- clean (110) face of AlSb, reaction H2O(g) → OH* + H* (dissociative adsorption; OH goes to the Al atom and H to the Sb atom) at two bonded surface atoms (bare Al and bare Sb), surface supercell of 1.61 nm²: r²SCAN+rVV10 length of the new O-Al bond in the product 1.70 Å, length of the new H-Sb bond in the product 1.77 Å